{"compound": "CsKTl₂Se₄", "space_group": "I422", "system": "I422 ordered phase, 33% dissimilar pairs", "method": "GGA-PBEsol", "E_form [eV atom⁻¹]": -0.64}
{"compound": "Sr₃Cu₂Zn₂As₄", "space_group": "P3̄m1", "method": "HSE", "remark": "doubtful: it includes the strain energy of another functional's geometry", "E_form [eV atom⁻¹]": -0.88}
{"compound": "Ba₂Zn₂Se₃S", "space_group": "C2/m", "method": "GGA-PBEsol", "E_form [eV atom⁻¹]": -1.28}
{"compound": "InSbF₆", "space_group": "C2/m", "method": "GGA-PBEsol", "E_form [eV atom⁻¹]": -2.39}
{"compound": "C12H10Cl2HgN2O4", "space_group": "P-1", "method": "r²SCAN+D3(BJ)", "E_form [eV atom⁻¹]": -0.40}
{"compound": "AgSn₂Sb", "space_group": "Imma", "method": "PET-MAD-S 1.6 (machine-learned potential)", "E_form [eV atom⁻¹]": 0.18}
{"compound": "TlHBr₂", "space_group": "I4/mcm", "method": "PET-OMat-S (machine-learned potential)", "E_form [eV atom⁻¹]": -0.69}
{"compound": "SnSi₃As₄S₄", "space_group": "P1", "method": "r²SCAN+D3(BJ)", "remark": "doubtful: it includes the strain energy of another functional's geometry", "E_form [eV atom⁻¹]": -0.34}
{"compound": "Hf₃TiBi₂As₂", "space_group": "P3m1", "method": "optB88-vdW", "E_form [eV atom⁻¹]": -0.62}
{"compound": "Ga5NAs3P", "space_group": "R3m", "method": "GGA-PBEsol", "E_form [eV atom⁻¹]": -0.20}
{"compound": "Sr₂Mg₂ZnIn₃Si₄", "space_group": "Cm", "method": "PET-OMat-S (machine-learned potential)", "E_form [eV atom⁻¹]": -0.14}
{"compound": "GaNbCN", "space_group": "P6̄m2", "method": "RPA@r²SCAN", "E_form [eV atom⁻¹]": -0.11}
{"compound": "Ca3IrO6", "space_group": "Fm-3m", "method": "SCAN", "E_form [eV atom⁻¹]": -2.17}
{"compound": "TaO", "space_group": "I4̄m2", "method": "BEEF-vdW", "E_form [eV atom⁻¹]": -1.33}
{"compound": "NbMoPtNi", "space_group": "Pmmm", "method": "GGA-PBEsol", "E_form [eV atom⁻¹]": -0.32}
{"compound": "AuCu3-type TmIn₃", "method": "rMS-RPBEl", "E_form [eV atom⁻¹]": -0.43}
{"compound": "Sc2PtCu2", "space_group": "I4/mmm", "method": "LDA", "remark": "doubtful: it includes the strain energy of another functional's geometry", "E_form [eV atom⁻¹]": -0.64}
{"compound": "In6GaBi", "space_group": "P4/mmm", "method": "r²SCAN", "E_form [eV atom⁻¹]": 0.06}
{"compound": "CdPb₃SSe₃", "space_group": "Imm2", "system": "Imm2 ordered phase, 50% dissimilar pairs", "method": "GGA-PBEsol", "E_form [eV atom⁻¹]": -0.49}
{"compound": "WTi₄C₅", "space_group": "R3m", "method": "GGA-PBEsol", "E_form [eV atom⁻¹]": -0.19}
{"compound": "TaAg2Cu", "space_group": "P4/mmm", "method": "PET-OMat-S (machine-learned potential)", "E_form [eV atom⁻¹]": 0.22}
{"compound": "Ba₄Nb₂O₉", "space_group": "P6₃/m", "method": "SevenNet-l3i5 (machine-learned potential)", "E_form [eV atom⁻¹]": -2.82}
{"compound": "SnS", "space_group": "P6₃/mmc", "method": "HSE", "remark": "doubtful: it includes the strain energy of another functional's geometry", "E_form [eV atom⁻¹]": -0.24, "measured": "SnS (orthorhombic, Pnma): formation enthalpy -101 kJ/mol"}
{"compound": "LaPd₃Ge", "space_group": "Imma", "method": "HSE", "E_form [eV atom⁻¹]": -0.90}